Computed values

According to LAK on r2SCAN geometries, an In atom (bonded to 5 O at 2.06 to 2.23 Å) in amorphous In2O3 (defect-free, quenched sample 3) (remark: such values missed their lab check, which had only other elements; a learned potential made the glass) has a ¹¹⁵In quadrupole coupling C_Q (eQV_zz/h) of 317 MHz.
At the LAK on r2SCAN geometries level, an In atom (with a share of the trapped electrons; neighbours O at 2.15, 2.26 and 2.30 Å; nearest metal In at 2.97 Å; 2.27 Å from the defect) at an O vacancy holding one H (charge -1; as H on metal; the missing O was bonded to 2 In and 2 Zn; nearest metals Zn at 2.1 Å, In at 2.2 Å, In at 2.3 Å, Zn at 2.3 Å and Ga at 3.4 Å) in low-density a-InGaZnO4 model with ρ = 5.24 g·cm⁻³ (remark: such values missed their lab check, which had only other elements; a learned potential made the glass; it may ionize in a larger cell; metals trap two of the electrons, and in HSE06 such forms are almost never as stable as charge +1; the sign means little, as η is near 1) shows a ¹¹⁵In quadrupole coupling C_Q (eQV_zz/h) of 358 MHz and an EFG tensor asymmetry of 0.94.
According to r²SCAN, an In atom (bonded to 6 O; 3.56 Å from the defect) at interstitial H (charge +1; as a hydroxyl; nearest metals Zn at 2.5 Å, In at 2.6 Å, In at 2.6 Å, Zn at 2.6 Å and Zn at 2.9 Å) in In-Zn-O in the amorphous phase (In:Zn at. ratio 1:1) (remark: such values missed their lab check, which had only other elements; a learned potential made the glass; includes a lasting rearrangement of the glass; the sign means little, as η is near 1) has a ¹¹⁵In quadrupole coupling C_Q (eQV_zz/h) of -176 MHz and an EFG tensor asymmetry of 0.96.
At the LAK on r2SCAN geometries level, an In atom (bonded to 6 O at 2.08 to 2.38 Å) in amorphous indium gallium zinc oxide with an atomic ratio of In:Ga:Zn = 2:1:1 (quenched sample no. 1, free of defects) (remark: such values missed their lab check, which had only other elements; a learned potential made the glass) shows a ¹¹⁵In quadrupole coupling C_Q (eQV_zz/h) of 204 MHz.
At the r²SCAN level, an In atom (bonded to 6 O; 2.24 Å from the defect) at an O vacancy (charge +2; the missing O was bonded to 3 In and 1 Zn; nearest metals In at 2.1 Å, In at 2.2 Å, Zn at 2.4 Å, In at 2.8 Å and Zn at 3.5 Å) in amorphous In-Ga-Zn oxide (In:Ga:Zn = 1:1:2) (remark: such values missed their lab check, which had only other elements; a learned potential made the glass; includes a lasting rearrangement of the glass) shows a ¹¹⁵In quadrupole coupling C_Q (eQV_zz/h) of 260 MHz and an EFG tensor asymmetry of 0.33.
According to LAK on r2SCAN geometries, an In atom (neighbours O at 2.04, 2.12, 2.12 and 2.31 Å; H at 1.87 Å; nearest metal Zn at 3.19 Å; 1.87 Å from the defect) at an O vacancy holding one H (charge +1; as H on metal; the missing O was bonded to 3 In and 1 Zn; nearest metals In at 2.0 Å, In at 2.2 Å, Zn at 2.3 Å, In at 2.4 Å and Zn at 3.2 Å) in amorphous indium gallium zinc oxide with an atomic ratio of In:Ga:Zn = 4:1:1 (remark: such values missed their lab check, which had only other elements; a learned potential made the glass) has a ¹¹⁵In quadrupole coupling C_Q (eQV_zz/h) of -142 MHz and an EFG tensor asymmetry of 0.58.
At the HSE06 on r2SCAN geometries level, an In atom (bonded to 5 O at 2.04 to 2.20 Å) in amorphous indium gallium zinc oxide with an atomic ratio of In:Ga:Zn = 5:1:3 (quenched sample no. 4, free of defects) (remark: such values missed their lab check, which had only other elements; a learned potential made the glass) shows a ¹¹⁵In quadrupole coupling C_Q (eQV_zz/h) of 435 MHz.
At the r²SCAN level, an In atom (bonded to 5 O at 2.09 to 2.26 Å) in amorphous indium gallium zinc oxide with an atomic ratio of In:Ga:Zn = 3:2:1 (quenched sample no. 2, free of defects) (remark: such values missed their lab check, which had only other elements; a learned potential made the glass) shows a ¹¹⁵In quadrupole coupling C_Q (eQV_zz/h) of -178 MHz and an EFG tensor asymmetry of 0.71.
According to LAK on r2SCAN geometries, an In atom (bonded to 6 O at 2.15 to 2.36 Å) in amorphous In-Ga-Zn oxide (In:Ga:Zn = 2:2:1) (defect-free, quenched sample 7) (remark: such values missed their lab check, which had only other elements; a learned potential made the glass) has a ¹¹⁵In quadrupole coupling C_Q (eQV_zz/h) of 99 MHz.
According to r²SCAN, an In atom (bonded to 5 O; 3.64 Å from the defect) at interstitial H (charge -1; as H on metal; nearest metals Zn at 1.8 Å, In at 1.8 Å, Ga at 2.3 Å, Zn at 2.6 Å and In at 3.5 Å) in amorphous In-Ga-Zn oxide (In:Ga:Zn = 3:1:2) (remark: such values missed their lab check, which had only other elements; a learned potential made the glass; usually not the lowest form at this charge) has a ¹¹⁵In quadrupole coupling C_Q (eQV_zz/h) of -281 MHz and an EFG tensor asymmetry of 0.66.
At the LAK on r2SCAN geometries level, an In atom (bonded to 5 O; 3.55 Å from the defect) at interstitial H (charge -1; as H on metal; nearest metals Ga at 1.8 Å, In at 2.0 Å, In at 2.7 Å, In at 3.1 Å and In at 3.4 Å) in amorphous In-Ga oxide (In:Ga = 1:1) (remark: such values missed their lab check, which had only other elements; a learned potential made the glass; usually not the lowest form at this charge; includes a lasting rearrangement of the glass) shows a ¹¹⁵In quadrupole coupling C_Q (eQV_zz/h) of -212 MHz.
At the r²SCAN level, an In atom (bonded to 5 O; to 6 O without the defect; 3.14 Å from the defect) at interstitial H (charge -1; as a hydroxyl; nearest metals In at 2.4 Å, In at 2.6 Å, In at 2.6 Å, In at 2.9 Å and In at 3.0 Å) in amorphous In-Zn oxide (In:Zn = 5:1) (remark: such values missed their lab check, which had only other elements; a learned potential made the glass; it may ionize in a larger cell; metals trap two of the electrons, and in HSE06 such forms are almost never as stable as charge +1; includes a lasting rearrangement of the glass) shows a ¹¹⁵In quadrupole coupling C_Q (eQV_zz/h) of 299 MHz and an EFG tensor asymmetry of 0.22.